The reaction O-H* + WF6 → O-WF5* + HF (first ligand exchange) on OH-covered bixbyite In2O3(111), bridging OH site density 3.4 per nm² (slab model with a 1.78 nm² lateral cell) was studied in rev-vdW-DF2//r²SCAN+rVV10 (remark: not checked against measurements), where its reaction energy from separated reactants to separated products, best site found equals -1.11 eV.
CH3CCHC(CH2)O(ads) → CH2CCHC(CH2)O(ads) + H(ads) on NiSi(010) (Ni/Si termination, b < a < c) was studied in optB88-vdW//rev-vdW-DF2 (remark: not checked against measurements), where its energy of reaction with all species adsorbed separately equals 0.06 eV.
Within optB88-vdW//rev-vdW-DF2, the reaction Hf(NH3)CpCl* → Hf(NH2)CpCl* + H* on Hf/N-terminated HfN(100) (remark: this method puts whole depositions too far uphill) is found to have an energy of reaction with all species adsorbed separately of -1.81 eV.
the reaction Al(CH3CH(CH2)CH3)I* → Al(CH3CH(CH2)CH3)* + I* on Al-terminated D023-ZrAl3(110) was studied in r²SCAN+rVV10//rev-vdW-DF2 (remark: this method puts whole depositions too far uphill), where its energy of reaction with all species adsorbed separately equals -0.05 eV.
Within r²SCAN+rVV10, the ligand transfer F* + BCl3 → Cl* + BFCl2, which hands Cl to a top Sc atom (originally bonded to 5 F; already with 2 Cl in place of as many F) on fivefold-coordinated site on ScF3(100) (periodic surface cell, 1.62 nm² in area) (remark: not checked against measurements; other bonds change too) is found to have a reaction energy from the separated reactants to the separated products of -0.69 eV, an energy of reaction from the isolated reactants to the adsorbed products, without desorption of -2.01 eV and an energy to desorb the gaseous product of 1.32 eV.
Within optB88-vdW//rev-vdW-DF2, the reaction Al(dmap)(CH3)2* → Al(dmap)(CH3)* + CH3* on Al-terminated Ni2Al3(10-11) (dmap: 1-dimethylamino-2-propoxide) (remark: this method puts whole depositions too far uphill) is found to have an energy of reaction with all species adsorbed separately of -0.77 eV.
Within ωB97M-V//r²SCAN+rVV10, the etch step (*Ge)3GeF + Cl2(g) → (*Ge)2GeClF + *GeCl (Cl2 breaking the Ge-Ge back bond) on F-terminated Ge(111) with one F per top-layer Ge atom (periodic surface cell, 1.25 nm² in area) (remark: not checked against measurements; a ligand bridges two atoms, which the equation doesn't show; other bonds change too) is found to have a product energy with respect to the separated reactants of -0.95 eV.
the reaction Ru(chd)(CO)3* → Ru(cyclo[CH2CHCHCHCHCH])(CO)3* + H* on Ru(10-15) (chd: 1,3-cyclohexadiene) was studied in optB88-vdW//rev-vdW-DF2 (remark: this method puts whole depositions too far uphill; an adsorbate's ring lies on the surface, and has nearly left its metal), where its energy of reaction with all species adsorbed separately equals -0.70 eV.
Within RPBE//rev-vdW-DF2, the reaction CH2C(C)CC* → CHC(C)CC* + H* on Al/Ru-terminated RuAl(110) (remark: not checked against measurements) is found to have an energy of reaction with all species adsorbed separately of 0.80 eV.
the elementary step RhCl(PF3)2* + * → Rh(PF3)2* + Cl* on Rh(100) was studied in RPBE//rev-vdW-DF2 (remark: this method puts whole depositions too far uphill; a bond is so stretched that an adsorbate may be little more than its pieces; a ligand is bound by another atom than usual), where its energy of reaction with all species adsorbed separately equals 0.02 eV.
the reaction Ti(cyclo[CCHCHCHCH])* → Ti* + cyclo[CCHCHCHCH]* on Si/Ti-terminated Ti5Si3(0001) was studied in rev-vdW-DF2 (remark: this method puts whole depositions too far uphill; the program warned about an electronic state), where its energy of reaction with all species adsorbed separately equals 0.32 eV.
The reaction F* + H* → HF(g) (recombinative desorption) at two top atoms that face each other across a trough (Ge-F and Ge-H) on Si(110) surface with all other surface sites capped by H (slab model with a 1.25 nm² lateral cell) was studied in rev-vdW-DF2//r²SCAN+rVV10 (remark: not checked against measurements), where its reaction energy with products at infinite separation equals 1.98 eV, its reaction energy to the adsorbed products, before desorption equals 1.76 eV and its desorption energy of the volatile product equals 0.22 eV.
the reaction AlH2(hfac)* → AlH(hfac)* + H* on Al/Cu-terminated η2-CuAl(001) (axes b < c < a) (hfac: hexafluoroacetylacetonate) was studied in rev-vdW-DF2 (remark: this method puts whole depositions too far uphill), where its energy of reaction with all species adsorbed separately equals 0.06 eV.
the elementary step *Al(acac) → *Al + *acac over Pt(111) (acac: acetylacetonate) was studied in r²SCAN+rVV10//rev-vdW-DF2 (remark: this method puts whole depositions too far uphill), where its energy of reaction with all species adsorbed separately equals 2.04 eV.
The etch step *OH + *OH → *O + H2O(g) (H2O forming from OH and a neighbouring OH; once the site has reacted with 2 HF) on monoclinic ZrO2 (001) surface without adsorbates (simulation box with 1.07 nm² in-plane area) was studied in rev-vdW-DF2//r²SCAN+rVV10 (remark: not checked against measurements; other bonds change too; the initial surface may have a lower form; the surface is metastable, as it has a lower form), where its reaction energy (to the separated products, at the best site found) equals 1.80 eV.
The reaction Ta-O-H* + GaMe3 → Ta-O-GaMe2* + CH4 (next cycle's ligand exchange; following O-H* + TaCl5 → O-TaCl4* + HCl and then O-TaCl4* + H2O → O-TaCl3(OH)* + HCl and then O-TaCl3(OH)* + H2O → O-TaCl2(OH)2* + HCl and then O-TaCl2(OH)2* + H2O → O-TaCl(OH)3* + HCl and then O-TaCl(OH)3* + H2O → O-Ta(OH)4* + HCl; the grafted Ta is bonded to one O and one OH of the surface) on SiO2(101) (α-cristobalite, 4.9 single silanols/nm²) (simulation box cross-sectional area: 1.63 nm2) was studied in r²SCAN+rVV10 (remark: not checked against measurements; other bonds change too), where its reaction energy from separated reactants to separated products equals -1.78 eV, its E(adsorbed products before desorption) − E(separated reactants) equals -1.99 eV and its energy of desorption of the volatile reaction product equals 0.21 eV.
Within r²SCAN+rVV10//rev-vdW-DF2, NH3* → NH2* + H* on acac-precovered Mo(110) (2.3 acac/nm²) (1.75 nm² cell, acac: acetylacetonate) (remark: not checked against measurements; the layer rearranges into a lower form than its reference; the layer has a lower arrangement that the search missed) is found to have an energy of reaction with all species adsorbed separately of -0.99 eV.
Within rev-vdW-DF2, cleavage of the IrO–cod bond of adsorbed IrO(cod) on the (100) surface of Ir (cod: 1,5-cyclooctadiene) (remark: this method puts whole depositions too far uphill) is found to have an energy of reaction with all species adsorbed separately of -0.86 eV.
Within optB88-vdW//rev-vdW-DF2, the reaction Si3H8* → SiH3SiHSiH3* + H* on Co/Si-terminated CoSi(100) precovered with 0.6 iPr-dad per nm² (1.56 nm² cell, iPr-dad: 1,4-diisopropyl-1,4-diazabutadiene) (remark: not checked against measurements; an adsorbate has partly split; an adsorbed state may be short-lived; it may split as it lands) is found to have an energy of reaction with all species adsorbed separately of -0.53 eV.
cleavage of iodine from surface-bound AlF2I, with AlF2 and I both staying adsorbed, on NiAl(100) terminated by aluminum was studied in rev-vdW-DF2 (remark: this method puts whole depositions too far uphill), where its energy of reaction with all species adsorbed separately equals -0.10 eV.
the reaction AlH(CH3)2* → AlH(CH3)* + CH3* on Al/Co-terminated CoAl(110) precovered with 6.6 CO per nm² (0.91 nm² cell) was studied in rev-vdW-DF2 (remark: this method puts whole depositions too far uphill), where its energy of reaction with all species adsorbed separately equals -0.34 eV.
Within RPBE//rev-vdW-DF2, the reaction SiH2Cl2* → SiH2Cl* + Cl* on Ru/Si-terminated CsCl-type RuSi(110) precovered with 6.2 CO per nm² (0.97 nm² cell) (remark: not checked against measurements; the surface itself rearranges) is found to have an energy of reaction with all species adsorbed separately of 0.03 eV.
The reaction In-O + H2S → In-SH + H-O of one molecule with one In-O bond in amorphous InGaZnO4 network (one typical site with d(In–O) = 2.13 Å, CN(attacked In) = 6 O, CN(leaving O) = 1 Ga + 2 In, angles at O = 98° and 136° to this bond) was studied in r²SCAN on r²SCAN+rVV10 geometries (remark: the same calculation in r2SCAN+rVV10 missed its lab check on reaction energies; a learned potential made the glass; other bonds change too; the search is unsure in glasses with a metal; the molecule falls apart with no barrier), where its net reaction energy E_rxn (reference: molecule in vacuum and empty glass matrix, negative values favorable) equals 2.10 eV.
Within rev-vdW-DF2 on r²SCAN+rVV10 geometries, the reaction Sc-O + HF → Sc-F + H-O of one molecule with one Sc-O bond in amorphous Sc2O3 network (one representative bond of length 2.04 Å between the attacked Sc (bound to 5 O) and the departing O (bound to 4 Sc, at 88°, 89° and 134° to the bond)) (remark: the same calculation in r2SCAN+rVV10 missed its lab check on reaction energies; a learned potential made the glass; other bonds change too; the search is unsure in glasses with a metal; the molecule falls apart with no barrier; the attacked bond doesn't fully break) is found to have a net reaction energy E_rxn (reference: molecule in vacuum and empty glass matrix, negative values favorable) of -0.50 eV.
Within r²SCAN+rVV10//rev-vdW-DF2, the reaction Co(tmeda)Cl2* + Si* → Co(tmeda)Cl* + SiCl* on Co/Si-terminated CoSi2(110) (tmeda: tetramethylethylenediamine) (remark: this method puts whole depositions too far uphill) is found to have an energy of reaction with all species adsorbed separately of -1.18 eV.
The etch step *HfF4 + HF(g) → *HfF4-F + H (on 1 O), where F is shared with Hf (HF splitting its H-F bond) on a-HfO2 with an areal fluorine density of 6.7×10¹⁴ cm⁻² (site with one Hf atom initially bonded to three O (1.96, 2.03, 2.03 Å) and four F (2.16, 2.18, 2.25, 2.43 Å), 1.19 nm² surface cell) was studied in HSE06-D3(BJ)//r²SCAN+rVV10 (remark: not checked against measurements; one patch of a glass that a learned potential made; one site of one small amorphous model; other bonds change too; the product isn't quite the equation's; the surface is metastable, as it has a lower form), where its product energy with respect to the separated reactants equals -0.78 eV.
the reaction cyclo[CH(SiCl2)CHCHCHCH]* → cyclo[CH(SiCl)CHCHCHCH]* + Cl* on Si-terminated HfSi(210) (axes b < c < a) was studied in r²SCAN+rVV10//rev-vdW-DF2 (remark: not checked against measurements), where its energy of reaction with all species adsorbed separately equals -0.48 eV.
Within rev-vdW-DF2, the reaction Mo(N(CH3)2)4* → Mo(CH3NCH2)(N(CH3)2)3* + H* on Mo/Si-terminated tetragonal MoSi2(110) (remark: this method puts whole depositions too far uphill) is found to have an energy of reaction with all species adsorbed separately of -0.03 eV.
Within r²SCAN+rVV10, the reaction La-O + NH3 → La-NH2 + H-O of one molecule with one La-O bond in amorphous La2Si2O7 network (mean from a sample of 3 typical bonds) (remark: this method missed its lab check on reaction energies; a learned potential made the glass; the search is unsure in glasses with a metal; at some sites the attacked bond doesn't fully break; at some sites it includes a lasting rearrangement of the glass) is found to have a net reaction energy E_rxn (reference: molecule in vacuum and empty glass matrix, negative values favorable) of 1.09 eV.
The reaction O-H* + WF6 → O-WF5* + HF (first ligand exchange) on 4H-SiC(0001) with every top Si atom capped by one OH (slab model with a 0.98 nm² lateral cell) was studied in r²SCAN+rVV10 (remark: not checked against measurements; on the hexagonally stacked one of this polytype's two terraces), where its reaction energy from separated reactants to separated products equals 0.11 eV, its energy of reaction from isolated reactants to adsorbed products, before any product desorbs equals -0.22 eV and its desorption energy of the volatile product equals 0.33 eV.
Si3H8(ads) → SiH3SiH2SiH2(ads) + H(ads) on NiSi2(111) (Si termination, Cl precoverage 8.7 nm⁻²) (slab area 1.15 × 10⁻¹⁴ cm² per cell) was studied in rev-vdW-DF2 (remark: not checked against measurements; the surface itself rearranges; the layer rearranges into a higher form than its reference, and a lower one may exist), where its energy of reaction with all species adsorbed separately equals 0.76 eV.
Within HSE06-D3(BJ)//r²SCAN+rVV10, the etch step (*Si)(*SiH)2SiH + Br(g) → (*Si)(*SiH)2Si• + HBr(g) (Br• taking H) on Si(110) surface with each topmost Si atom bonded to one H atom (simulation box with 1.25 nm² in-plane area) (remark: not checked against measurements; without the halogen atom's spin-orbit coupling) is found to have a reaction energy from separated reactants to separated products of -0.52 eV and a ΔE_rxn from isolated reactants to adsorbed products (before desorption) of -0.85 eV.